Computed values

Crystal & Space group & Method & Result & observed \\
\hline
monoclinic CoKCsO$_{3}$ & P2$_{1}$/m & DFT-HSE06 & largest local moment 2.96 μ_B; magnetic polarization J 0.00 T; energy advantage of parallel spin alignment over the best alternative arrangement -248 meV per magnetic atom & - \\
monoclinic HfFe$_{4}$LiN$_{5}$ & Cm & DFT-r2SCAN & mean atomic volume 11.2 A^3/atom & - \\
monoclinic VO$_{3}$H$_{2}$ & C2/c & DFT-r2SCAN & largest local moment 0.71 μ_B; magnetic polarization J 0.00 T; energy advantage of parallel spin alignment over the best alternative arrangement -2 meV per magnetic atom & - \\
rhombohedral La$_{2}$Tl$_{3}$Br$_{15}$ & R32 & r²SCAN+rVV10 & calculated direct band gap 2.14 eV & - \\
orthorhombic In$_{2}$PtBa & Cmcm & DFT-PBE & ΔE$_{f}$ -0.65 eV/atom & - \\
orthorhombic CdNaRbO$_{2}$ & Pnma & DD-r²SCANH with spin-orbit coupling & DD-r2SCANH minimum direct gap minus fundamental gap 0.00 eV & - \\
trigonal Ga$_{2}$Bi$_{2}$Na$_{2}$O$_{7}$ & P$\bar{3}$ & DFT-r2SCAN & mean atomic volume 15.8 A^3/atom & - \\
monoclinic V$_{2}$Ca$_{3}$Na$_{2}$F$_{12}$ & C2/m & r²SCAN+U & crystal density 3.16 g/cc & - \\
orthorhombic Cs₂ZnCl₂F₂ & Pnma & r²SCAN+rVV10 & calculated direct band gap 5.54 eV & - \\
monoclinic V$_{4}$AlLiO$_{6}$ & P2/m & r²SCAN+U & magnetization M 0.00 Bohr magnetons per atom & - \\
rhombohedral MoMnSr$_{2}$O$_{6}$ & R$\bar{3}$ & r²SCAN+U & magnetization M 0.00 Bohr magnetons per atom & - \\
orthorhombic IrOs$_{4}$CoRe$_{2}$ & Amm2 & DFT-r2SCAN & mean atomic volume 13.7 A^3/atom & - \\
VFeO$_{4}$-I & - & DFT-HSE06 & calculated band-gap energy 3.61 eV & band gap = 2.1 eV (phase I) \\
SrMn3O6 & R3 & DFT-r2SCAN & magnetization M 0.50 Bohr magnetons per atom & - \\
orthorhombic NiAgCs$_{2}$F$_{6}$ & Pmc2$_{1}$ & r²SCAN+U & largest local moment 1.72 μ_B; magnetic polarization J 0.00 T; energy advantage of parallel spin alignment over the best alternative arrangement -98 meV per magnetic atom & - \\
RbSr2ReO6 & P-1 & DFT-r2SCAN & ΔE$_{f}$ -2.45 eV/atom & - \\
Cs2Ni3S2 & R-3m & DFT-r2SCAN & ΔE$_{f}$ -0.55 eV/atom & - \\
BSF & P3m1 & rev-vdW-DF2 & ΔE$_{f}$ -1.52 eV/atom & - \\
monoclinic MoAgCl$_{6}$ & C2 & r²SCAN+U+rVV10 & mean atomic volume 25.6 A^3/atom & - \\
orthorhombic PdCsFrBr$_{4}$ & Aea2 & r²SCAN+rVV10 & magnetization M 0.00 Bohr magnetons per atom & - \\
triclinic MoScCuCl$_{7}$ & P$\bar{1}$ & r²SCAN+rVV10 & magnetization M 0.00 Bohr magnetons per atom & - \\
orthorhombic ZrBr & Pnma & DFT-PBE & magnetization M 0.00 Bohr magnetons per atom & - \\
hexagonal Ni$_{6}$NbTi & P6$_{3}$/mmc & DFT-r2SCAN & mean atomic volume 11.8 A^3/atom & - \\
Sc3FeAl3Si2 & P-62m & DFT-PBE & mean atomic volume 16.7 A^3/atom & - \\